DFT results

Q: What does ωB97X-D3(BJ) give for the vapor-phase oxidative addition (OA) step RhCl(PF3) + HF → RhHClF(PF3)?
A: The F-H distance (broken bond, in the product) is 2.53 Å, the F-H Mayer bond order (broken bond, in the product) is 0.00, the Rh-F distance (new bond in the product) is 1.92 Å, the Rh-F Mayer bond order (new bond in the product) is 0.70, the Rh-H distance (new bond in the product) is 1.50 Å and the Rh-H Mayer bond order (new bond in the product) is 0.92.

Q: What does ωB97X-D3(BJ) give for the gas-phase abstraction Ni(tmeda)Cl2 + F → Ni(CH3N(CH2)CH2CH2N(CH3)CH3)Cl2 + HF (tmeda: tetramethylethylenediamine)?
A: The F-H distance (new bond in the second product) is 0.93 Å, the F-H Mayer bond order (new bond in the second product) is 0.97 and the Hirshfeld charge on the F in the second product is -0.22 e.